PBEsol on rescaled r2SCAN geometries gives one nitrogen atom introduced into the amorphous Ru₇₂B₂₈ structure (one cell, TS of the lowest-barrier percolation pathway, neighbors B–1.57 Å, Ru–2.01/2.01/2.02/2.04/2.49 Å, ZPE neglected) (remark: not checked against measurements; a most stable site has a host atom moved to another place, and a lower one may have been missed; an unconverged hop may be higher; for H in metallic glasses such barriers are mostly above the measured ones; a learned potential made the glass) an activation energy of diffusion of 1.55 eV.
RPBE on rescaled r2SCAN geometries predicts that an extra F atom in amorphous W4N (mean over cells, without zero-point energy) (remark: not checked against measurements; a most stable site has a host atom moved to another place, and a lower one may have been missed; an unconverged hop may be higher; the glass itself settled at a site, which makes this unsure; a cell of the glass isn't fully settled; the settled glass's own saddles weren't calculated, which makes the barrier unsure; for H in metallic glasses such barriers are mostly above the measured ones; a learned potential made the glass) has an activation energy of diffusion of 2.35 eV.
r2SCAN gives one oxygen atom introduced into the amorphous Zr₄₁Si₁₁N₄₈ structure (average over simulation cells, zero-point energy not included) (remark: not checked against measurements; a most stable site has a host atom moved to another place, and a lower one may have been missed; the glass itself settled at a site, which makes this unsure; leaves out a cell with no converged saddle; for H in metallic glasses such barriers are mostly above the measured ones; a learned potential made the glass) an activation energy of diffusion of 2.62 eV.
RPBE on rescaled r2SCAN geometries predicts that one argon atom introduced into the amorphous MoN structure (average over simulation cells, zero-point energy not included) (remark: not checked against measurements; the glass itself settled at a site, which makes this unsure; a saddle's energy may be too low, if the glass itself settled; a most stable site has a host atom moved to another place, and a lower one may have been missed; leaves out a cell with no converged saddle; for H in metallic glasses such barriers are mostly above the measured ones; a learned potential made the glass) has an activation energy of diffusion of 4.66 eV.
RPBE on rescaled r2SCAN geometries gives one carbon atom introduced into the amorphous Ta₄N₅ structure (in one cell, at the highest saddle of the easiest endless path, with nearby atoms N 1.44, Ta 2.03, Ta 2.16, Ta 2.26, Ta 2.44 Å away, without zero-point energy) (remark: not checked against measurements; a cell of the glass isn't fully settled; the settled glass's own saddles weren't calculated, which makes the barrier unsure; a most stable site has a host atom moved to another place, and a lower one may have been missed; an unconverged hop may be higher; for H in metallic glasses such barriers are mostly above the measured ones; a learned potential made the glass) an activation energy of diffusion of 3.42 eV.
PBEsol on rescaled r2SCAN geometries gives one sulfur atom introduced into the amorphous Ti₃₅Si₂₂N₄₃ structure (in one cell, at the highest saddle of the easiest endless path, with nearby atoms Ti 2.29, Ti 2.30, Si 2.39, Ti 2.46, Si 2.59 Å away, without zero-point energy) (remark: not checked against measurements; a site's energy may be too low, if the glass itself settled; for H in metallic glasses such barriers are mostly above the measured ones; a learned potential made the glass) an activation energy of diffusion of 3.75 eV.
PBEsol on rescaled r2SCAN geometries predicts that one oxygen atom introduced into the amorphous Ru₈₀P₂₀ structure (one cell, highest saddle on the easiest endless route, nearby Ru at 1.95, 2.00, 2.03, 2.06 Å, excluding ZPE) (remark: not checked against measurements; a most stable site has a host atom moved to another place, and a lower one may have been missed; for H in metallic glasses such barriers are mostly above the measured ones; a learned potential made the glass) has an activation energy of diffusion of 1.53 eV.
PBEsol on rescaled r2SCAN geometries gives one fluorine atom introduced into the amorphous Ir₄₅Ta₅₅ structure (average over simulation cells, zero-point energy not included) (remark: not checked against measurements; a site's energy may be too low, if the glass itself settled; a most stable site has a host atom moved to another place, and a lower one may have been missed; the search's rougher settings may have chosen the wrong site or path; an unconverged hop may be higher; for H in metallic glasses such barriers are mostly above the measured ones; a learned potential made the glass) an activation energy of diffusion of 2.36 eV.
RPBE on rescaled r2SCAN geometries predicts that one nitrogen atom introduced into the amorphous W₆₄B₂₀N₁₆ structure (one amorphous cell, bottleneck saddle of the minimum-barrier percolation path, B 1.41 Å, W 2.02 Å, W 2.06 Å nearby, zero-point energy excluded) (remark: not checked against measurements; a site's energy may be too low, if the glass itself settled; a most stable site has a host atom moved to another place, and a lower one may have been missed; exchange with the host's own atoms wasn't searched, and may be easier; for H in metallic glasses such barriers are mostly above the measured ones; a learned potential made the glass) has an activation energy of diffusion of 2.62 eV.